## CrZrN2 (P-6)
TPSS results
formation energy: -0.88 eV per atom

## HfZrSbAs (P3m1)
MS2 results
remark: doubtful: it includes the strain energy of another functional's geometry
formation energy: -0.96 eV per atom

## Ta4Sc5S (I4/mmm)
DFT (PBEsol) results
formation energy: -0.31 eV per atom

## HfTiV2Si4 (Pmmm)
MACE-MPA-0 (machine-learned potential) results
formation energy: -0.37 eV per atom

## K2UO4 (Cmmm)
GAM results
formation energy: -2.35 eV per atom
observed: K2UO4 (I4/mmm): formation enthalpy -1920.7 kJ/mol (298.15 K, solution calorimetry)

## Cs2PdCdBr6 (I4/mmm)
DFT-LDA results
remark: doubtful: it includes the strain energy of another functional's geometry
formation energy: -1.30 eV per atom

## ordered K0.5Na0.5NbO3 (Amm2)
SevenNet-l3i5 (machine-learned potential) results
formation energy: -2.43 eV per atom

## Pt8Sc2As (P4/mmm)
DFT-LDA results
remark: doubtful: it includes the strain energy of another functional's geometry
formation energy: -0.86 eV per atom

## TlGeS3 (P-31m)
HSE06+D3(BJ) results
formation energy: -0.32 eV per atom

## Ir2Nb3 (P4/mmm)
DFT-LDA results
remark: doubtful: it includes the strain energy of another functional's geometry
formation energy: -0.38 eV per atom

## Ta3Sb (Pm-3n)
DFT-LDA results
remark: doubtful: it includes the strain energy of another functional's geometry
formation energy: -0.08 eV per atom

## Ga2Fe5Ge (I4/mmm)
DFT (PBEsol) results
formation energy: -0.11 eV per atom

## PoCl2 (P4/mmm), started as Pmmm
PBEsol+SOC results
remark: doubtful: it relaxed to a cell whose proportions differ from the given one's by over 8%
formation energy: -0.47 eV per atom

## Be2Hg2MgSe5 (I-4m2)
DFT (PBEsol) results
formation energy: -0.56 eV per atom

## Mo2Ta (Fd-3m)
RPA@r2SCAN results
formation energy: 0.06 eV per atom

## Bi2Ga2Au5Ag (P3m1)
DFT (r2SCAN) results
remark: doubtful: it includes the strain energy of another functional's geometry
formation energy: 0.03 eV per atom

## La2NiSe4 (Fmmm)
hybrid DFT (HSE06) results
formation energy: -1.72 eV per atom

## Bi2AuLiSe4 (P2/m)
DFT (r2SCAN) results
formation energy: -0.47 eV per atom

## Ag3Fe2Ge (P63/mmc)
DFT (r2SCAN) results
formation energy: 0.56 eV per atom

## anti-Ruddlesden–Popper Bi2Ca4O
DFT-LDA results
remark: doubtful: it includes the strain energy of another functional's geometry
formation energy: -1.70 eV per atom

## Au2VNb2 (I4/mmm)
hybrid DFT (HSE06) results
formation energy: -0.16 eV per atom

## GeIrF6 (R-3)
DFT (PBEsol) results
formation energy: -1.66 eV per atom

## CaAu4P2 (R-3m)
hybrid DFT (HSE06) results
remark: doubtful: it includes the strain energy of another functional's geometry
formation energy: -0.24 eV per atom

## Ni2Mo5 (C2/m)
hybrid DFT (HSE06) results
remark: doubtful: it includes the strain energy of another functional's geometry
formation energy: 0.31 eV per atom

## SrCdCr2O8 (I-4m2)
hybrid DFT (HSE06) results
formation energy: -1.75 eV per atom

## ordered Sb2Se1.5Te1.5 (R-3m)
SevenNet-0 (machine-learned potential) results
remark: doubtful: it includes the strain energy of another functional's geometry
formation energy: -0.21 eV per atom

## Al2LaSi2 (P-3m1)
MS2 results
formation energy: -0.42 eV per atom

## MnNiTe2O8 (P-3m1)
DFT (r2SCAN) results
formation energy: -1.03 eV per atom

## AgPt8 (I4/mmm)
hybrid DFT (HSE06) results
remark: doubtful: it includes the strain energy of another functional's geometry
formation energy: 0.04 eV per atom

## PtRhV2 (P4/mmm)
SCAN+rVV10 results
remark: doubtful: it includes the strain energy of another functional's geometry
formation energy: -0.64 eV per atom

## Sc4CoGa3 (Pmm2)
PET-OMat-S (machine-learned potential) results
formation energy: -0.52 eV per atom

## InPt2Pu2 (P4/mbm)
DFT (PBEsol) results
remark: not the ground state
formation energy: -0.81 eV per atom